Computed values

m-hafnium(IV) oxide, C–Ca complex (C(O)–Ca(Hf)), charge -1, spin 1/2, on the O site with 3 Hf at a mean 2.08 Å, about C1 symmetry, nucleus: O with 1 C at 1.47 Å and 3 Hf at 2.19 to 2.23 Å, 1.47 Å from the atom with the most spin by PBEsol on HSE06 geometries => isotropic ¹⁷O hyperfine coupling a -5.03 MHz, axial ¹⁷O hyperfine coupling b (A∥ = a + 2b) -11.6 MHz, quadrupole coupling eQVzz/h of ¹⁷O -6.64 MHz, net spin on the atom (in its Voronoi cell) 0.073 electrons
ordered Hf0.5Zr0.5O2 (space group No. 7), Mg–Sr complex (Mg(Hf)–Sr(Hf)), polar orthorhombic phase, Hf and Zr in alternate (001) planes, charge -1, spin 1/2, about C1 symmetry, nucleus: O with 1 O at 1.33 Å, 1 Mg at 2.13 Å and 1 Zr at 2.27 Å, with the most spin by PBEsol on HSE06 geometries (remark: this charge is never the stable one) => isotropic ¹⁷O hyperfine coupling a -16.4 MHz, axial ¹⁷O hyperfine coupling b (A∥ = a + 2b) -65.6 MHz, quadrupole coupling eQVzz/h of ¹⁷O -14.6 MHz, net spin on the atom (in its Voronoi cell) 0.382 electrons
sapphire (aluminum(III) oxide), Hf–N complex (Hf(Al)–N(O)), charge -1, spin 1/2, about C1 symmetry, nucleus: O with 4 Al at 1.85 to 1.98 Å, 3.36 Å from the atom with the most spin by r²SCAN on HSE06 geometries (remark: in a test radical the isotropic part was over 25% off the all-electron value) => isotropic ¹⁷O hyperfine coupling a -17.3 MHz, axial ¹⁷O hyperfine coupling b (A∥ = a + 2b) -1.59 MHz
monoclinic zirconium(IV) oxide (space group No. 14), Cr substituting for Zr (Cr(Zr)), charge -2, spin 2, about C1 symmetry, nucleus: O with 2 Zr at 1.96 to 1.97 Å, 2.66 Å from the atom with the most spin by r²SCAN on HSE06 geometries (remark: in a test radical the isotropic part was over 25% off the all-electron value) => isotropic ¹⁷O hyperfine coupling a -5.21 MHz, axial ¹⁷O hyperfine coupling b (A∥ = a + 2b) -0.91 MHz
hafnium(IV) silicate (space group No. 141), La–Ti complex (La(Hf)–Ti(Hf)), charge +1, spin 1, about C1 symmetry, nucleus: O with 1 Si at 1.65 Å and 2 Hf at 2.15 to 2.30 Å, 2.23 Å from the atom with the most spin by PBEsol on HSE06 geometries => isotropic ¹⁷O hyperfine coupling a -17.6 MHz, axial ¹⁷O hyperfine coupling b (A∥ = a + 2b) -23.7 MHz, quadrupole coupling eQVzz/h of ¹⁷O 3.26 MHz, net spin on the atom (in its Voronoi cell) 0.295 electrons
periclase (magnesium monoxide), B–F complex (B(Mg)–F(O)), charge +1, spin 1/2, about Cs symmetry, nucleus: O with 6 Mg at 2.04 to 2.13 Å, 4.19 Å from the atom with the most spin, mean of 2 alike by DD-PBE0 on HSE06 geometries => isotropic ¹⁷O hyperfine coupling a -4.06 MHz, axial ¹⁷O hyperfine coupling b (A∥ = a + 2b) -0.37 MHz, quadrupole coupling eQVzz/h of ¹⁷O -0.21 MHz, net spin on the atom (in its Voronoi cell) 0.002 electrons
monoclinic gallium sesquioxide, Pd substituting for Ga (Pd(Ga)), charge 0, spin 1/2, on the Ga site with 6 O at a mean 2.00 Å, about C1 symmetry, nucleus: O with 2 Ga at 1.81 to 1.89 Å and 1 Pd at 2.17 Å, 2.17 Å from the atom with the most spin by PBEsol on HSE06 geometries => isotropic ¹⁷O hyperfine coupling a -84.6 MHz, axial ¹⁷O hyperfine coupling b (A∥ = a + 2b) -26.1 MHz, quadrupole coupling eQVzz/h of ¹⁷O 5.02 MHz, net spin on the atom (in its Voronoi cell) 0.168 electrons
tetragonal strontium titanium trioxide, Ag substituting for Ti (Ag(Ti)), charge -1, spin 1, about C1 symmetry, nucleus: O with 1 Ti at 1.88 Å, 1 Ag at 2.08 Å and 4 Sr at 2.59 to 2.92 Å, 2.08 Å from the atom with the most spin, mean of 3 alike by r²SCAN on HSE06 geometries (remark: some of the distortion may be the host's own; in a test radical the isotropic part was over 25% off the all-electron value) => isotropic ¹⁷O hyperfine coupling a -40.7 MHz, axial ¹⁷O hyperfine coupling b (A∥ = a + 2b) -14.5 MHz
hexagonal lanthanum sesquioxide (space group No. 164), Ge–H complex (Ge(La)–H(i)), charge +1, spin 1/2, about Cs symmetry, nucleus: O with 1 Ge at 1.93 Å and 3 La at 2.53 to 2.58 Å, 1.93 Å from the atom with the most spin, mean of 2 alike by r²SCAN on HSE06 geometries (remark: this charge is never the stable one; in a test radical the isotropic part was over 25% off the all-electron value) => isotropic ¹⁷O hyperfine coupling a -110 MHz, axial ¹⁷O hyperfine coupling b (A∥ = a + 2b) -21.5 MHz
α-quartz silicon(IV) oxide (space group No. 154), Tc substituting for Si (Tc(Si)), charge 0, spin 1/2, about C2 symmetry, nucleus: O with 2 Si at 1.61 to 1.62 Å, 3.44 Å from the atom with the most spin, mean of 2 alike by PBEsol on HSE06 geometries (remark: the ground state is unsure) => isotropic ¹⁷O hyperfine coupling a -0.80 MHz, axial ¹⁷O hyperfine coupling b (A∥ = a + 2b) -0.34 MHz, quadrupole coupling eQVzz/h of ¹⁷O -5.06 MHz, net spin on the atom (in its Voronoi cell) 0.001 electrons
cubic yttrium sesquioxide, Si–vacancy complex (Si(Y)–V(Y)), charge -1, spin 1/2, on the Y site with 6 O at a mean 2.28 Å and the Y site with 6 O at a mean 2.28 Å, about C1 symmetry, nucleus: O with 4 Y at 2.21 to 2.33 Å, 2.78 Å from the atom with the most spin by r²SCAN on HSE06 geometries (remark: this charge is never the stable one; in a test radical the isotropic part was over 25% off the all-electron value) => isotropic ¹⁷O hyperfine coupling a -13.6 MHz, axial ¹⁷O hyperfine coupling b (A∥ = a + 2b) -8.99 MHz
rutile SnO2 (space group P42/mnm), Ru on Sn's site, charge 0, spin 1, about D2h symmetry, nucleus: O with 1 Ru at 2.01 Å and 2 Sn at 2.07 Å, 2.01 Å from the atom with the most spin, mean of 4 alike by hybrid DFT (HSE06) => isotropic ¹⁷O hyperfine coupling a -2.21 MHz, axial ¹⁷O hyperfine coupling b (A∥ = a + 2b) -5.81 MHz, quadrupole coupling eQVzz/h of ¹⁷O 6.11 MHz, field-gradient asymmetry η 0.24, net spin on the atom (in its Voronoi cell) 0.058 electrons, net s spin on the atom (in its PAW sphere) 0.001 electrons
c-diindium trioxide, Hf–Mg complex (Hf(In)–Mg(In)), charge +1, spin 1/2, on the In site with 6 O at a mean 2.18 Å and the In site with 6 O at a mean 2.19 Å, about C1 symmetry, nucleus: O with 4 In at 2.13 to 2.32 Å, 2.66 Å from the atom with the most spin by PBEsol on HSE06 geometries => isotropic ¹⁷O hyperfine coupling a -10.0 MHz, axial ¹⁷O hyperfine coupling b (A∥ = a + 2b) -27.2 MHz, quadrupole coupling eQVzz/h of ¹⁷O -2.14 MHz, net spin on the atom (in its Voronoi cell) 0.172 electrons
ZrSiO4 (space group I41/amd), vacancy of O next to a vacancy of Si, charge -3, spin 1/2, about Cs symmetry, nucleus: O with 1 Si at 1.62 Å and 2 Zr at 2.15 to 2.25 Å, 2.15 Å from the atom with the most spin by hybrid DFT (HSE06) => isotropic ¹⁷O hyperfine coupling a -33.9 MHz, axial ¹⁷O hyperfine coupling b (A∥ = a + 2b) -1.62 MHz, quadrupole coupling eQVzz/h of ¹⁷O -2.72 MHz, field-gradient asymmetry η 0.86, net spin on the atom (in its Voronoi cell) 0.019 electrons, net s spin on the atom (in its PAW sphere) 0.004 electrons
rutile (titanium(IV) oxide), Re substituting for Ti (Re(Ti)), charge 0, spin 3/2, about D2h symmetry, nucleus: O with 3 Ti at 1.94 to 1.99 Å, 5.45 Å from the atom with the most spin, mean of 4 alike by r²SCAN on HSE06 geometries (remark: in a test radical the isotropic part was over 25% off the all-electron value) => isotropic ¹⁷O hyperfine coupling a -0.50 MHz, axial ¹⁷O hyperfine coupling b (A∥ = a + 2b) -0.04 MHz
α-quartz germanium(IV) oxide, F–vacancy complex (F(O)–V(Ge)), charge 0, spin 1/2, about C1 symmetry, nucleus: O with 2 Ge at 1.74 to 1.75 Å, 2.88 Å from the atom with the most spin by DD-PBE0 on HSE06 geometries => isotropic ¹⁷O hyperfine coupling a -9.39 MHz, axial ¹⁷O hyperfine coupling b (A∥ = a + 2b) -2.30 MHz, quadrupole coupling eQVzz/h of ¹⁷O -7.62 MHz, net spin on the atom (in its Voronoi cell) 0.012 electrons